Computed values

orthorhombic Ti₄CN₃ (Pmmm) by DFT-PBEsol => θD from elastic constants 965.2 K
tetragonal CGe₁₃ (I4̄m2) by DFT-PBEsol => θD from elastic constants 354.0 K
tetragonal Al₅P₂AsSb₂ (I4̄m2) by GAM => θD from elastic constants 384.4 K
trigonal SrGe₂Te₃ (P3̄m1) by DFT-PBEsol => θD from elastic constants 250.6 K